Calculated properties

compound & space group & case & functional & remark & result & experiment \\
\hline
Sc₃ZnC & P6₃/m & - & PBEsol+U & - & mean density of states in a window of roughly ±0.2 eV centred on EF 0.749 states/eV per atom & - \\
SrScCuTe₃ & Cmcm & - & PBEsol & - & ΔEf -1.1 eV atom⁻¹ & - \\
ScPdNi₄ & F-43m & +1.5% [110] uniaxial strain & r2SCAN & - & lowest zone-center optical phonon frequency (negative if imaginary) 123.0 1/cm & - \\
BiGeSbSe4 & R3m & - & rVV10 & - & lowest zone-center optical phonon frequency (negative if imaginary) 36.69 1/cm & - \\
ZnVN₂ & R-3m & - & r2SCAN & - & mean density of states in a window of roughly ±0.2 eV centred on EF 0.632 states/eV per atom; mean Fermi speed 2.760 10⁵ m/s; direction-averaged ωp 4.143 eV; ab-plane unscreened plasma frequency 4.958 eV; bare c-axis plasma frequency ωp,c 1.522 eV; ρ × λ (directional average) 9.142 10⁻¹⁶ Ω m² & - \\
VPd2Zn & P4/mmm & - & r2SCAN & - & volume per atom 14 Å³ per atom & - \\
IrCd2 & Fm-3m & - & r2SCAN & - & electrical resistivity at 300 K 6 micro-ohm cm & - \\
Cs₄AuAgAs₂ & C2/m & - & AM05 & - & computed minimum vertical band gap 0.979 eV & - \\
ordered Mg₀.₁₂₅Zn₀.₈₇₅S₀.₅Se₀.₅ & P3m1 & - & PBEsol & - & long-wavelength index of refraction (isotropic average) 2.530 & - \\
Mg2SeCl2 & P-3m1 & - & PET-OMAD-S+D3(BJ) (machine-learned potential) & - & volume per atom 20 Å³ per atom & - \\
indium(III) nitride (InN) & F-43m & - & PET-OMAD-S+D3(BJ) (machine-learned potential) & - & isotropic average of the lattice thermal conductivity tensor at 300 K 102.2 W/(m·K); κl,avg (300 K, no isotope scattering) 103.2 W/(m·K) & InN (wurtzite, P63mc): thermal conductivity = 1 W/(cm K) (300 K) \\
Pt₂CoAl₃ & P4/mmm & +1.5% [110] uniaxial strain & HISS & without LO-TO splitting & highest-frequency Γ mode without LO–TO splitting 405 1/cm & - \\
CaZnSi & P4/nmm & - & HSE06 & doubtful: it includes the strain energy of another functional's geometry & ΔEf -0.4 eV atom⁻¹ & - \\
Ac₂NOBr & I-4m2 & - & PBEsol & doubtful & average electronic part of the relative permittivity 5.559; long-wavelength index of refraction (isotropic average) 2.358 & - \\
CsLaTe2 & R3m & -2.4% uniaxial strain along [11-20] & DSH & - & computed bandgap energy 2.7 eV & - \\
BiSc3Se6 & Pm & - & r2SCAN+D3(BJ) & - & mean distance d_avg of the 6 nearest atoms from the Sc site 2.734 Å & - \\